Simulation summary

scalar-relativistic r2SCAN run on isolated neutral H–Xe diatomic system, lowest electronic state found, unrestricted calculation finished: net number of unpaired spins at a separation of 0.05 Å = 1, net number of unpaired spins at a separation of 0.07 Å = 1, net number of unpaired spins at a separation of 0.1 Å = 1, net number of unpaired spins at a separation of 0.125 Å = 1, net number of unpaired spins at a separation of 0.15 Å = 1, net number of unpaired spins at a separation of 0.2 Å = 1
scalar-relativistic LDA run on isolated neutral Sr–Ba diatomic system, lowest electronic state found, unrestricted calculation (remark: unlike r2SCAN's) finished: net number of unpaired spins at a separation of 0.6 Å = 2, net number of unpaired spins at a separation of 0.7 Å = 0.00, net number of unpaired spins at a separation of 1.4 Å = 2, net number of unpaired spins at a separation of 1.5 Å = 2, net number of unpaired spins at a separation of 1.6 Å = 2
scalar-relativistic r2SCAN run on isolated neutral Sc–La diatomic system, lowest electronic state found, unrestricted calculation finished: net number of unpaired spins at a separation of 0.35 Å = 2, net number of unpaired spins at a separation of 0.4 Å = 2, net number of unpaired spins at a separation of 0.45 Å = 4, net number of unpaired spins at a separation of 0.5 Å = 2, net number of unpaired spins at a separation of 0.6 Å = 2, net number of unpaired spins at a separation of 0.7 Å = 0.00
scalar-relativistic r2SCAN run on an isolated pair of neutral Al and W atoms, lowest electronic state found, spin-unrestricted finished: net number of unpaired spins at a separation of 0.7 Å = 1, net number of unpaired spins at a separation of 0.8 Å = 1, net number of unpaired spins at a separation of 0.9 Å = 1, net number of unpaired spins at a separation of 1 Å = 1, net number of unpaired spins at a separation of 1.1 Å = 3, net number of unpaired spins at a separation of 1.2 Å = 3
scalar-relativistic r2SCAN run on isolated neutral Ne–Lu diatomic system, lowest electronic state found, unrestricted calculation finished: net number of unpaired spins at a separation of 2.4 Å = 1, net number of unpaired spins at a separation of 2.6 Å = 1, net number of unpaired spins at a separation of 2.8 Å = 1, net number of unpaired spins at a separation of 3 Å = 1, net number of unpaired spins at a separation of 3.25 Å = 1
scalar-relativistic r2SCAN run on an isolated pair of neutral C and Zr atoms, lowest electronic state found, spin-unrestricted finished: net number of unpaired spins at a separation of 0.125 Å = 2, net number of unpaired spins at a separation of 0.15 Å = 2, net number of unpaired spins at a separation of 0.2 Å = 2, net number of unpaired spins at a separation of 0.25 Å = 2, net number of unpaired spins at a separation of 0.3 Å = 4, net number of unpaired spins at a separation of 0.35 Å = 4
scalar-relativistic Hartree-Fock run on isolated neutral Tc–Sb diatomic system, lowest electronic state found, unrestricted calculation (remark: unlike r2SCAN's) finished: net number of unpaired spins at a separation of 0.45 Å = 4, net number of unpaired spins at a separation of 1.3 Å = 2, net number of unpaired spins at a separation of 1.4 Å = 4, net number of unpaired spins at a separation of 1.5 Å = 6, net number of unpaired spins at a separation of 1.6 Å = 6, net number of unpaired spins at a separation of 1.8 Å = 4
scalar-relativistic PBE0 run on an isolated pair of neutral I and Ir atoms, lowest electronic state found, spin-unrestricted (remark: unlike r2SCAN's) finished: net number of unpaired spins at a separation of 0.4 Å = 0.00
scalar-relativistic r2SCAN run on isolated neutral Cl–Ti diatomic system, lowest electronic state found, unrestricted calculation finished: net number of unpaired spins at a separation of 1.3 Å = 1, net number of unpaired spins at a separation of 1.4 Å = 1, net number of unpaired spins at a separation of 1.5 Å = 1, net number of unpaired spins at a separation of 1.6 Å = 1, net number of unpaired spins at a separation of 1.8 Å = 3, net number of unpaired spins at a separation of 2 Å = 3
scalar-relativistic r2SCAN run on isolated neutral Sn–Re diatomic system, lowest electronic state found, unrestricted calculation finished: net number of unpaired spins at a separation of 1.8 Å = 3, net number of unpaired spins at a separation of 2 Å = 3
scalar-relativistic CCSD(T) run on isolated neutral P–Cu diatomic system, lowest electronic state found, unrestricted calculation (remark: unlike r2SCAN's) finished: net number of unpaired spins at a separation of 0.8 Å = 0.00
scalar-relativistic CCSD(T) run on isolated neutral Rh–W diatomic system, lowest electronic state found, unrestricted calculation (remark: less sure, as one determinant describes the pair poorly; unlike r2SCAN's) finished: net number of unpaired spins at a separation of 2 Å = 1
scalar-relativistic CCSD(T) run on isolated neutral Tc–Ru diatomic system, lowest electronic state found, unrestricted calculation (remark: unlike r2SCAN's) finished: net number of unpaired spins at a separation of 0.45 Å = 3, net number of unpaired spins at a separation of 0.7 Å = 3
scalar-relativistic Hartree-Fock run on isolated neutral Mg–As diatomic system, lowest electronic state found, unrestricted calculation (remark: unlike r2SCAN's) finished: net number of unpaired spins at a separation of 2 Å = 3, net number of unpaired spins at a separation of 2.2 Å = 3
scalar-relativistic LDA run on isolated neutral Zr–Cs diatomic system, lowest electronic state found, unrestricted calculation (remark: unlike r2SCAN's) finished: net number of unpaired spins at a separation of 1.3 Å = 1, net number of unpaired spins at a separation of 1.4 Å = 3, net number of unpaired spins at a separation of 1.5 Å = 3, net number of unpaired spins at a separation of 1.6 Å = 3, net number of unpaired spins at a separation of 2.6 Å = 3, net number of unpaired spins at a separation of 2.8 Å = 3
scalar-relativistic r2SCAN run on an isolated pair of neutral Al and Si atoms, lowest electronic state found, spin-unrestricted (remark: spin-contaminated, so the true ground state's may differ) finished: net number of unpaired spins at a separation of 0.35 Å = 1, net number of unpaired spins at a separation of 0.4 Å = 1